DFT results

At the ωB97M-V//r²SCAN+rVV10 level, the reaction OH* + Hacac → acac* + H2O (Hacac = acetylacetone (enol)) on methyl-functionalized amorphous SiO2 (model of SiOCH) with 2.8 Si-CH3/nm² and 1.4 OH/nm² (1.45 nm² periodic slab model) (remark: r2SCAN+rVV10 missed its lab check on barriers; a higher saddle may lie on the way; a lower path may exist; one patch of a glass that a learned potential made; the slab may have a lower form) shows an activation barrier (from the adsorbed state) of 1.27 eV and a transition-state energy (relative to the separated reactants) of 0.39 eV.

According to rev-vdW-DF2//r²SCAN+rVV10, the reaction Si2H6(g) → SiH3* + SiH3* (dissociative adsorption; SiH3 goes to the Si atom and SiH3 to the Ga atom) at the two atoms of one dimer (bare Si and bare Ga) on otherwise hydrogen-terminated Si(001) 2x1 surface (2.36 nm² simulation cell) (remark: r2SCAN+rVV10 missed its lab check on barriers) has an activation barrier (from the adsorbed state) of 0.48 eV, a transition-state energy (relative to the separated reactants) of 0.07 eV, a reverse barrier of 1.41 eV and an overall barrier (largest rise from any state to a later one) of 0.48 eV.

At the RPBE//r²SCAN+rVV10 level, the reaction Ru(acac)2(CO)2 → C12H13O6Ru* + H* (by C-H scission; Ru(acac)2(CO)2 = bis(acetylacetonato)dicarbonylruthenium) on bare W(110) slab (1.48 nm² periodic slab model) (remark: r2SCAN+rVV10 missed its lab check on barriers; a lower path may exist; crowded by its periodic images; the adsorbed molecule has a nearly broken bond) shows an activation barrier (from the adsorbed state) of 1.06 eV.

At the ωB97M-V//r²SCAN+rVV10 level, the etch step (*Si)2(*SiCl)GeCl + HCl(g) → (*Si)(*SiCl)GeCl2 + *SiH (HCl breaking the Ge-Si back bond; Ge in place of the reacting Si atom) on mono-Cl-terminated Si(100)-(2×1) (one Cl bonded to each dimer atom) (in-plane supercell area: 1.18 nm2) (remark: r2SCAN+rVV10 missed its lab check on barriers; a lower path may exist) shows an activation barrier (from the adsorbed state) of 1.90 eV, a transition-state energy (relative to the separated reactants) of 1.73 eV, a reverse barrier of 1.36 eV and an overall barrier (largest rise from any state to a later one) of 1.90 eV.

At the RPBE//r²SCAN+rVV10 level, the reaction Si2H6(g) → SiH3* + SiH3* (dissociative adsorption) at the two atoms of one dimer (bare Si and bare Si) on otherwise H-covered Si(001)-2×1, with one Ge atom in the nearest like top site that isn't bonded to the site (2.36 nm² cell) (remark: r2SCAN+rVV10 missed its lab check on barriers) shows an activation barrier (from the adsorbed state) of 0.66 eV, a transition-state energy (relative to the separated reactants) of 0.83 eV, a reverse barrier of 2.72 eV and an overall barrier (largest rise from any state to a later one) of 0.83 eV.

According to rev-vdW-DF2//r²SCAN+rVV10, the reaction Mo(NtBu)2(NMe2)2 → Mo(NtBu)2(NMe2)* + NMe2* (Mo(NtBu)2(NMe2)2 = bis(tert-butylimido)bis(dimethylamido)molybdenum) on bare Ru(0001) slab (1.57 nm² periodic slab model) (remark: r2SCAN+rVV10 missed its lab check on barriers; a higher saddle may lie on the way; the saddle covers only part of the step; the saddle may be that of another motion) has an activation barrier (from the adsorbed state) of 0.02 eV, a transition-state energy (relative to the separated reactants) of -3.36 eV and a largest barrier from a minimum on the path itself of 0.11 eV.

According to optB88-vdW//r²SCAN+rVV10, the reaction butanal → C4H7O* + H* (as an enolate) on amorphous HfO2 with 6.7 OH per nm² (1.19 nm² cell) (remark: r2SCAN+rVV10 missed its lab check on barriers; one patch of a glass that a learned potential made) has an activation barrier (from the adsorbed state) of 0.95 eV and a transition-state energy (relative to the separated reactants) of -0.28 eV.

At the r²SCAN+rVV10 level, the reaction O-H* + B2H6 → O-B2H5* + H2 on amorphous Al2O3 with 7.2 OH/nm² (1.11 nm² periodic slab model) (remark: this method missed its lab check on barriers; a higher saddle may lie on the way; includes a surface proton's move; one patch of a glass that a learned potential made; other bonds change too; the slab has a lower form) shows an activation barrier (from the adsorbed state) of 0.82 eV.

According to RPBE//r²SCAN+rVV10, the reaction N-SiH2I* + H → N-SiH2* + HI (ligand's removal by a hydrogen atom; following N-H* + SiH2I2 → N-SiH2I* + HI; the grafted Si is bonded to one NH of the surface) on β-Si3N4(0001) with NH2 at 6.0 × 10¹⁴ cm⁻² and NH at 6.0 × 10¹⁴ cm⁻² (computational cell spanning 1.50 nm^2) (remark: not checked against measurements; the saddle may be that of another motion) has an activation barrier (from the adsorbed state) of -0.14 eV, a transition-state energy (relative to the separated reactants) of -0.02 eV, a reverse barrier (from the adsorbed products) of -0.02 eV and an overall barrier (largest rise from any state to a later one, desorption included) of 0.12 eV.

According to RPBE//r²SCAN+rVV10, the reaction In(CH3)3(g) → In(CH3)2* + CH3* (dissociative adsorption; In(CH3)2 goes to the N atom and CH3 to the Al atom) at two bonded surface atoms (bare Al and bare N) on clean (11-20) face of AlN (1.07 nm² simulation cell) (remark: r2SCAN+rVV10 missed its lab check on barriers; a lower path may exist; the saddle covers only part of the step) has an activation barrier (from the adsorbed state) of 0.26 eV and a transition-state energy (relative to the separated reactants) of -0.44 eV.

At the r²SCAN+rVV10 level, the reaction S-H* + SiMe3(NMe2) → S-SiMe3* + HNMe2 (first ligand exchange) on Ge(100)-(2×1), with one SH and one H on each dimer, and every SH on the same side of the row (1.28 nm² cell) (remark: this method missed its lab check on barriers; a barrierless path may exist; a lower path may exist; the saddle covers only part of the step) shows an activation barrier (from an intermediate) of 0.74 eV, a transition-state energy (relative to the separated reactants) of 0.00 eV, a reverse barrier (from the adsorbed products) of 0.81 eV and an overall barrier (largest rise from any state to a later one, desorption included) of 0.74 eV.

According to RPBE//r²SCAN+rVV10, the reaction N2H4 → NH2* + NH2* (dissociative adsorption) on uncovered Rh(111) surface (0.99 nm² simulation cell) (remark: r2SCAN+rVV10 missed its lab check on barriers; its electronic state is in doubt; r2SCAN+rVV10's magnetism here may be an artefact) has an activation barrier (from the adsorbed state) of 0.34 eV, a transition-state energy (relative to the separated reactants) of -0.24 eV and a reverse barrier of 1.54 eV.